DFT (r2SCAN) run on YHg (#225) finished: ΔEf = -0.37 eV/atom
DFT-PBE run on DyCr4Fe2Ga6 (#71) finished: ΔEf = -0.13 eV/atom
DFT-PBE run on plumbous iodide, atomically thin sheet finished: conduction band minimum below the vacuum level = 3.96 eV
DFT-PBEsol run on TiWO5 (#38), -3.6% biaxial strain in the (001) plane, other dimensions held finished: N(E) within ~0.2 eV of EF = 0.091 states/eV per atom, E(ε) − E(0) = 71.06 meV per atom, average in-plane stress (σxx + σyy)/2 (tensile > 0) = -25.55 GPa
DFT-PBEsol run on AgCu7O4 (#10), -0.75% biaxial strain in the (010) plane (remark: doubtful: the k-points may have missed a band edge, or a crossing of bands) finished: electron band mass = 0.99 m₀
PET-OMAD-S (machine-learned potential) run on ordered Ta0.5Nb0.5C (#174) (remark: without LO-TO splitting) finished: highest Γ-point phonon frequency = 747 cm^-1
MACE-MPA-0+D3(BJ) (machine-learned potential) run on PbSiI6 (#5) finished: mean atomic volume = 39.0 Å³ per atom
DFT (r2SCAN) run on tungsten monophosphide (#194), at 2.5 GPa, started as wurtzite finished: N(E) within ~0.2 eV of EF = 0.903 states/eV per atom, average Fermi velocity = 4.322 10⁵ m/s
DFT (r2SCAN) run on Nb2CN (#123), -1% biaxial strain in the (001) plane finished: N(E) within ~0.2 eV of EF = 0.417 states/eV per atom, average Fermi velocity = 8.069 10⁵ m/s, E(ε) − E(0) = 5.041 meV per atom, average in-plane stress (σxx + σyy)/2 (tensile > 0) = -7.572 GPa
PET-MAD-S 1.6 (machine-learned potential) run on NbGa2 (#191) finished: C11 = 124.5 GPa, C12 = 150.6 GPa, C13 = 87.24 GPa, C33 = 251.2 GPa, C44 = 76.60 GPa
DFT (r2SCAN) run on NiAl2 (#71), -2.4% biaxial strain in the (001) plane finished: mean atomic volume = 12.9 Å³ per atom
PET-MAD-S 1.6 (machine-learned potential) run on rutile-type ruthenia, +1% uniaxial strain along [001] (remark: without LO-TO splitting) finished: highest Γ-point phonon frequency = 703 cm^-1 [observed: unstrained RuO2 (rutile, P42/mnm): highest zone-centre phonon 716 cm⁻¹ (single crystal, B2g, highest of Raman-active modes only, Raman scattering)]